We ran r²SCAN+rVV10 on the Ag(111) (Fm3̄m)/SrCO₃(100) (Pnma) interface (remark: this method failed a lab check: work of separation) and found that its work of separation is 0.544 J/m². We ran r²SCAN+rVV10 with HSE06 band edges on P-3m1 Ta2C(0001) on C2/c CaGa4O7(100) (remark: this method failed a lab check: a barrier's change between two metals on one substrate) and found that its electron barrier is 0.566 eV and its hole barrier is 3.92 eV. We ran r²SCAN+rVV10 with HSE06 band edges on the IrF₃(101̄4) (R3̄c)/CdS(110) (F4̄3m) heterojunction and found that its valence offset (film less substrate) is 0.176 eV and its conduction offset (film less substrate) is 1.30 eV. We ran r²SCAN+rVV10 on the RbTmO₂(101̄4) (R3̄m)/Sr₃BiN(110) (Pm3̄m) interface and found that its work of separation is 0.660 J/m², its shortest distance across is 2.51 Å and its interface dipole is -0.848 eV. When the Ge₄As₂Te₇(0001) (R3̄m)/ZrO₂(101) (P4₂/nmc) interface is calculated with r²SCAN+rVV10, the work of separation is 0.349 J/m², the shortest distance across is 3.00 Å and the interface dipole is -0.253 eV. We ran r²SCAN+rVV10 with HSE06 band edges on Pbam Ru5Si3(010) on Fm-3m RbF(100) (remark: this method failed a lab check: a barrier's change between two metals on one substrate) and found that its electron barrier is 2.23 eV and its hole barrier is 5.51 eV. When Pt(001) in contact with Si-ended La₂SiO₅(010) is calculated with r²SCAN+rVV10 with HSE06 band edges, the electron barrier is 3.05 eV. When Ir(001) in contact with baddeleyite-type ZrO₂(111) is calculated with r²SCAN+rVV10, the spacing is 1.76 Å.